Calculated properties

amorphous In-Ga-Zn oxide (In:Ga:Zn = 1:2:1), In atom (bonded to 4 O; to 5 O without the defect; 3.68 Å from the defect) at interstitial H (charge +1; as a hydroxyl; nearest metals Ga at 2.5 Å, In at 2.7 Å, Zn at 2.7 Å, In at 2.9 Å and Ga at 2.9 Å) | LAK on r2SCAN geometries (remark: such values missed their lab check, which had only other elements; a learned potential made the glass) | C_Q(¹¹⁵In): 182 MHz